First-principles data

Compound & Space group & Method & Ratio of coherence conductivity κ_c to total lattice thermal conductivity κ_L at 300 K (BTE with the r2SCAN functional) [%] & κ_L,max/κ_L,min at 300 K (r2SCAN, BTE) & Lattice thermal conductivity along the least conductive direction at 300 K (r2SCAN) [W/m·K] & r2SCAN Boltzmann-equation mean phonon linewidth relative to frequency at 300 K [%] & Average κ_L at 300 K (BTE, r2SCAN) [W/m·K] \\
\hline
tetragonal BeS₃Si & P4̄2m, no. 111 & Boltzmann equation in r²SCAN & 1.81 & 1.11 & 11.9 & 0.60 & 12.30 \\